Calculated properties

a (001)-oriented monoclinic GdIBr₂ surface (C2/m, no. 12) was studied in r²SCAN+rVV10, where its CO adsorption energy E_ads from the exchange-correlation functional used in this trial equals -0.088 eV and its intramolecular bond distance in adsorbed CO equals 1.127 Å.
Within r²SCAN+rVV10, a (111)-oriented vacancy-ordered double perovskite rubidium hexabromostannate surface is found to have a CO adsorption energy E_ads from the exchange-correlation functional used in this trial of -0.204 eV and an intramolecular bond distance in adsorbed CO of 1.125 Å.